[r2SCAN+rVV10//rev-vdW-DF2] reaction Rh(CH2CHCH2)(CO)2(g) + 3/2 HCOOH(g) → Rh(s) + 3/2 CO2(g) + 3/2 C2H2(g) + 2 CO(g) + 5/2 H2(g) (remark: this method missed its lab check, putting depositions too far uphill): reaction energy (electronic) = 5.00 eV, Δ_rG at 200 °C, p_i = 1 bar for every gas = 1.23 eV, Δ_rG at 300 °C, p_i = 1 bar for every gas = 0.58 eV, Δ_rG at 400 °C, p_i = 1 bar for every gas = -0.07 eV
[optB88-vdW//rev-vdW-DF2] the reaction RuCl2(CO)3(g) + 1/2 N2H4(g) → Ru(s) + 3 CO(g) + 1/2 N2(g) + 2 HCl(g) (remark: this method missed its lab check, putting depositions too far uphill): reaction energy (electronic) = 2.12 eV, Δ_rG at 200 °C, p_i = 1 bar for every gas = -0.87 eV, Δ_rG at 300 °C, p_i = 1 bar for every gas = -1.41 eV, Δ_rG at 400 °C, p_i = 1 bar for every gas = -1.95 eV
[rev-vdW-DF2] the reaction MoCp(CO)2(NO)(g) → Mo(s) + 1/2 C2H4(g) + C2H2(g) + HCN(g) + 3 CO(g) (remark: this method missed its lab check, putting depositions too far uphill): reaction energy (electronic) = 5.37 eV, Δ_rG at 200 °C, p_i = 1 bar for every gas = 1.66 eV, Δ_rG at 300 °C, p_i = 1 bar for every gas = 0.96 eV, Δ_rG at 400 °C, p_i = 1 bar for every gas = 0.27 eV
[optB88-vdW//rev-vdW-DF2] Ir deposition reaction IrH(PF3)4 (g) + 9/2 O3 (g) → Ir (s) + 4 POF3 (g) + 9/2 O2 (g) + 1/2 H2O (g) (remark: this method missed its lab check, putting depositions too far uphill): reaction energy (electronic) = -16.40 eV, Δ_rG at 200 °C, p_i = 1 bar for every gas = -18.59 eV, Δ_rG at 300 °C, p_i = 1 bar for every gas = -19.06 eV, Δ_rG at 400 °C, p_i = 1 bar for every gas = -19.51 eV